orthorhombic SiSe in Cmc2$_1$ / the study of doping limits (r2SCAN+rVV10, against HSE06's band edges) / upper limit of the Fermi level under n-type doping, measured down from the CBM -0.306 eV / E$_F$ − E$_V$ at the p-type doping limit -1.34 eV
orthorhombic Ba$_2$CuSn$_3$ in Fmmm, (111) face / r2SCAN (remark: on (111), next to Ba, Cu and Sn) / r2SCAN final-state (FS) energy of H$_2$ split into neighbouring adsorbates -0.64 eV
LiNbO3-type PbZnO$_3$, (11$\bar{2}$3) face / r2SCAN+rVV10 (remark: may be polar) / surface energy 1.4 J/m²
tetragonal PrPaO$_4$ in I4$_1$/amd, (111) face / r2SCAN / surface energy 1.0 J/m²
orthorhombic ScCoSn in Pnma, (101) face / r2SCAN (remark: on (101), C next to Co and Sc, H to Co) / energy barrier for CH$_4$ dissociation from the molecularly adsorbed state (r²SCAN) 0.73 eV / E$_a$(CH$_4$(g) dissociative adsorption, r2SCAN) 0.506 eV / transition-state energy E$_{TS}$ for dissociative adsorption of CH$_4$ (r²SCAN) 0.51 eV
monoclinic Ca$_{23}$GaSn$_4$O$_{32}$ in Cm / r2SCANh / density 3.82 g/cm^3 / energy relative to the most stable decomposition products 56 meV atom⁻¹
Pb5Bi2Se8 in P-3m1 / r2SCAN+rVV10 / shear modulus μ 25 GPa / elastic modulus 63 GPa
monoclinic LiMnI$_4$ in P2$_1$/c / r2SCAN+rVV10 / ⟨γ⟩_Wulff 0.19 J/m² / area fraction of the dominant facet family in the Wulff shape 43 % / equilibrium crystal shape (ECS) flatness 1.25 / elongation of the Wulff shape 1.67 / sphericity Ψ of the equilibrium particle shape 0.88 / energy of formation of a 5 nm nanocrystal -0.766 eV atom⁻¹
orthorhombic CuSbSe in Pnma, (011) face / r2SCAN / surface energy 0.4 J/m²
monoclinic MgCoP$_2$O$_7$ in C2 / r2SCAN+U / net magnetic moment μ 0.0 μ_B/atom
BaPbBr2F2 in P4mm, (103) surface / r2SCAN / surface energy 0.3 J/m²
tetragonal ordered Sr$_{0.5}$Ca$_{0.5}$O in I4$_1$/amd / r2SCAN (on a learned potential's structures, which DFT didn't relax again where its forces were small, with any size correction from that potential's own relaxations) / O vacancy migration barrier along the lowest-energy path 0.82 eV
B35 FeGe, (0001) face / RPBE / C adsorption energy (RPBE) 2.71 eV
orthorhombic ZnAlSbTe in Pmm2 / r2SCAN / ΔH$_f$ -0.4 eV atom⁻¹
monoclinic InSbSe in Pm / r2SCAN / theoretical energy band gap 1.1 eV
rhombohedral SnGe$_4$Te$_4$Se in R3m, (10$\bar{1}$7) face / r2SCAN+rVV10 / surface energy 0.4 J/m²
hexagonal Ru$_3$Ir in P6$_3$/mmc / r2SCAN / density 15.07 g/cm^3 / energy relative to the most stable decomposition products -11 meV atom⁻¹ / cohesive energy 6.55 eV atom⁻¹ / DOS(E$_F$) 0.74 per eV per atom
triclinic Ca$_4$ZrN$_4$ in P$\bar{1}$ / r2SCAN / ΔE for the lowest-energy site swap of two unlike atoms 1.45 eV
1T-SiTe2 in P-3m1 / r2SCAN+rVV10 / density 5.62 g/cm^3 / energy relative to the most stable decomposition products 121 meV atom⁻¹ / cohesive energy 3.24 eV atom⁻¹ / DOS(E$_F$) 0.49 per eV per atom [experiment: SiTe2 (phase not stated): density 4.39 g/cm³]
CePd5As in R-3, (11-20)-oriented surface / r2SCAN / work function Φ 4.2 eV
orthorhombic Cr$_3$C$_2$ in Cmcm, (011) face / r2SCAN / work function Φ 4.4 eV
Cd2Ge2SbP3 in C2, (001) surface / r2SCAN+rVV10 / surface energy 0.7 J/m²
tetragonal WNi$_6$Al in P4/mmm / r2SCAN / mean atomic volume 11 Å3/atom
Zr6Sb2N in C2/m, (20-1) surface / r2SCAN / surface energy 1.6 J/m²
rhombohedral IrSi$_{64}$ in R$\bar{3}$m, interstitial O / r2SCAN (remark: with the framework broken) / interstitial oxygen binding energy 3.02 eV
cubic ordered Ga$_{0.875}$Al$_{0.125}$As in F$\bar{4}$3m / r2SCAN / mean atomic volume 23 Å3/atom
orthorhombic Y$_4$BiS$_2$ in Cmcm / r2SCAN / density 5.91 g/cm^3 / energy relative to the most stable decomposition products 3 meV atom⁻¹ / cohesive energy 5.15 eV atom⁻¹ / DOS(E$_F$) 0.31 per eV per atom
Lu2IrIn in P4/mmm, (102) surface / r2SCAN / work function Φ 3.6 eV
3R-AgGaO$_2$ / r2SCAN+rVV10 / shear modulus μ 48 GPa / elastic modulus 132 GPa
rhombohedral P$_2$Te$_3$ in R$\bar{3}$m / r2SCAN+D4 / net magnetic moment μ 0.0 μ_B/atom
CuMoO4-III in P-1 / r2SCAN+U / net magnetic moment μ 0.0 μ_B/atom
orthorhombic Cu$_2$ZnAl in Pmm2 / r2SCAN / bulk elastic modulus 126 GPa